formula, space group, method, result
rhombohedral CsK2TlBr6, "R3, rhombohedral", r²SCAN+rVV10, electron effective mass in the ab plane 1.8 m₀; conduction-band effective mass along c 1.7 m₀
monoclinic RbAgLa2Br8, "P2/m, monoclinic", r²SCAN+rVV10, electron mass parallel to the b-axis 17 m₀; electron effective mass at 4° from [10−1] 21 m₀